## amorphous Ga-Zn oxide (Ga:Zn = 2:1), Ga atom (neighbours O at 1.84, 1.86, 1.96 and 1.99 Å; nearest metal Zn at 2.58 Å; 1.98 Å from the defect) at an O vacancy (charge +1; the missing O was bonded to 1 Ga and 2 Zn; nearest metals Zn at 1.5 Å, Ga at 2.0 Å, Zn at 2.8 Å, Ga at 3.0 Å and Zn at 3.1 Å)
HSE06 on r2SCAN geometries results
remark: a learned potential made the glass; this form is never the stable one in HSE06
net s spin on the atom (in its PAW sphere): 0.039 electrons
net p spin on the atom (in its PAW sphere): 0.071 electrons
net d spin on the atom (in its PAW sphere): 0.019 electrons

## PtSi(011) in Pnma, outer planes as cut: Pt2/Pt2/Si2/Si2 at depths of 0.0/0.4/1.2/2.2 Å, axes: 5.7 × 3.6 × 6.0 Å
RPBE//rev-vdW-DF2 results
remark: not checked against measurements
work function: 4.80 eV
lab value: PtSi (Pnma): work function = 4.97 eV